DFT results

A neutral tungsten antisite on the niobium site in WNbS3Te in P3m1 (+0.8% biaxial strain in the (0001) plane of the ordered structure, 24-atom supercell, referenced to the pure elements) was studied in DFT-PBE (remark: doubtful: it includes the strain energy of another functional's geometry), where its defect formation enthalpy ΔH_f equals 0.68 eV.

A neutral vacancy on the copper sublattice in Al2Cu in Cmmm (Cu-rich limit, 36-atom supercell) was studied in DFT-PBEsol, where its defect formation enthalpy ΔH_f equals 0.82 eV.

Within DFT-r2SCAN, a neutral zirconium antisite on the hafnium site in ZrHfN2 in P-6m2 (-1.2% biaxial (0001) strain, 36-atom supercell, elemental reference states) (remark: doubtful: it includes the strain energy of another functional's geometry) is found to have a defect formation enthalpy ΔH_f of 0.13 eV.

Within DFT (LDA), a neutral H interstitial in trigonal Se in P3121 (under +3% of biaxial strain in the (0001) plane, 27-atom cell, from the pure elements) (remark: doubtful: it includes the strain energy of another functional's geometry) is found to have a defect formation enthalpy ΔH_f of 0.45 eV.